transition-state theory on PBE0-D3(BJ) on r2SCAN+rVV10 geometries predicts that one Cl2 molecule in borophosphosilicate glass with three B and two P to 14 Si (modelled as Si28B6P4O75) (remark: not checked against measurements; the glass is a bond-switching model; may hold only below about 10^5 Pa; uncertain by an order of magnitude or more; a real film may be far more permeable; in some cells a lower path may be missing) has a log10 of the permeability in mol/(m s Pa) (dilute gas, 25 °C, median over 5 cells) of -42.7.
rev-vdW-DF2 predicts that an ordered monolayer of the phosphonic acid C8H19O3P (R-PO(OH)2 → RPO3H* + ½ H2, R = octyl) on bare (100) surface of TiN (coverage 3.74 molecules nm⁻², 1 per surface cell) (remark: not checked against measurements) has a reaction energy per molecule (from the uncoated surface and the gas, negative if favourable) of -3.63 eV, a reaction energy per area (from the uncoated surface and the gas, negative if favourable) of -13.6 eV/nm² and a work function of the uncoated surface of 3.20 eV.
r²SCAN gives 3C-SiC (space group F-43m) doped with 1.8×10²¹ cm⁻³ B occupying 3.7% of the C sites (periodic arrangement of neutral dopant atoms, cell size and shape as in the undoped r2SCAN bulk) (remark: not checked against measurements) a mean linear lattice strain if the cell were freed of 0.289 %, a linear lattice strain per dopant density of 1.61 Å³ and a computed change in the band gap from the dopants' lattice strain alone of 0.006 eV.
LAK on r2SCAN geometries gives an O atom (bonded to 2 Ga and 1 Zn; 3.71 Å from the defect) at interstitial H (charge +1; as a hydroxyl; nearest metals Ga at 2.3 Å, Zn at 2.4 Å, Ga at 2.5 Å, Zn at 2.7 Å and Ga at 2.9 Å) in amorphous mixed oxide of indium, gallium and zinc in the atomic proportions 1:2:1 (remark: such values missed their lab check; a learned potential made the glass) a quadrupole coupling C_Q of ¹⁷O of 4.92 MHz.
r²SCAN gives Gd at a substitutional site in diamond-cubic Ge (Fd3̄m) a Bader charge of the Gd atom (defect charge +1) of 1.52 e and a Bader charge of the Gd atom (defect charge -1) of 1.56 e.
rev-vdW-DF2 predicts that Zn(Me-amd) adsorbed on Cu(111) (Me-amd: N,N'-dimethylacetamidinate) has a net Bader charge on the adsorbate of 0.03 e, a work function change on adsorption (one adsorbate per 0.9 nm²) of -1.36 eV and a highest harmonic wavenumber of the adsorbate of 3066 cm-1.
r2SCAN ΔSCF on r2SCAN+rVV10 geometries predicts that an N atom (in N2; bonded to N, and to Ru of the surface) of reacted N2O (split into N2 (on Ru) and O (on Ru)) on Ru(0001)-(2×2) with 0.25 ML of O in hcp sites (adsorption density 0.99 nm⁻²) (remark: not checked against measurements; other products may be lower) has a core-level N 1s binding-energy shift (relative to N bonded to N and O in gaseous N2O, after adding the adsorbate-free surface's work function) of -7.07 eV, an initial-state part of the N 1s shift (relative to N bonded to N and O in gaseous N2O, after adding the adsorbate-free surface's work function) of -2.39 eV and a final-state (screening) part of the N 1s shift (relative to N bonded to N and O in gaseous N2O, after adding the adsorbate-free surface's work function) of -4.68 eV.
vdW-DF2 gives Hf(NEt2)4 adsorbed on bare Mo(110) (coverage 0.65 per nm², intact) (remark: the same calculation in r2SCAN+rVV10 missed its lab check) an adsorption energy (negative if bound) of -0.75 eV.
r2SCAN+rVV10 with HSE06 band edges predicts that the point defect $\mathrm{Si_{Sb}}$ in orthorhombic antimony triselenide (Pnma) (Wyckoff 4c, CN = 5 (Se), d$_{avg}$ = 2.84 Å) (remark: a lower state may be missing; this method missed its lab check) has a highest stable charge of 1 e.
r²SCAN predicts that Ca-Si divacancy in CaSi2 (R-3m) (remark: this method missed its lab check on diffusion in compounds; uses lower magnetic states in which it wasn't relaxed) has a migration barrier (in the basal plane) of 0.46 eV and an activation energy of diffusion, formation plus migration (in the basal plane, stoichiometric crystal at 300 °C) of 2.63 eV.
B3LYP-D4/C-PCM gives the fifth intermediate in the aqueous cleavage of the Si-N bond of Si(NH2)2F-NHSiH3 (a cluster model of silicon nitride) by acetic acid (3 further explicit waters, etchant at 1 mol/L, associative path; at this point: adduct) a Si-N distance (bond to the leaving group) of 1.923 Å.
ωB97M-V/SMD//B3LYP-D4 with no outer waters predicts that aqueous-phase [Zn(C$_{6}$H$_{5}$O)(H$_{2}$O)$_{5}$]+ (octahedral, singlet, ligand bound by 1 phenolic O; ligand, in any protonation state: phenolate) has a HOMO energy of -8.077 eV, a LUMO energy (may be a diffuse state) of 0.399 eV, a continuum solvation energy of -338.2 kJ/mol and a dipole moment (about the center of mass) of 13.82 D.